Calculated properties

compound, symmetry, case, theory, remark, result
KNaTaNbO6, R3, 1 + 1 superlattice, DFT-PBE, -, formation energy per atom -2.60 eV/atom
ZrNbCN, P4/mmm, "superlattice, 1/1 stacking", DFT-PBE, -, density of states N(E) averaged over approximately EF ± 0.4 eV 0.380 states/eV per atom
Th₂P₂SeS, P2₁/m, "superlattice, 2/2 stacking", DFT-PBEsol, "doubtful: the cells may differ in a second way, such as a distortion that only some of them made, so their differences needn't come from the stated change", density of states N(E) averaged over approximately EF ± 0.4 eV 0.297 states/eV per atom
CdHgZn₂S₂Se₂, P3m1, "superlattice, 2/2 stacking", SCAN, -, directionally averaged hole effective mass (harmonic mean) 0.322 m₀